DFT results

InGaZnO₄ in the amorphous state, O atom (bonded to 3 In and 1 Zn; 2.73 Å from the defect) at interstitial H (charge +1; as a hydroxyl; nearest metals Ga at 2.4 Å, Ga at 2.5 Å, In at 2.5 Å, In at 2.6 Å and Zn at 3.3 Å) | LAK on r2SCAN geometries (remark: such values missed their lab check; a learned potential made the glass; the sign means little, as η is near 1) | NQCC C_Q for ¹⁷O 1.74 MHz